We ran r²SCAN+rVV10 on the removal of one surface atom as SiCl2(g) on H-terminated Si(110) (one H per top Si atom) with 3.2 HCl per nm² adsorbed (1.25 nm² cell) (remark: not checked against measurements; a rebuilt layer, which a real surface needn't reach; an upper bound) and found that its removal energy (at the easiest site found, with any ligands taken from the surface) is 1.87 eV.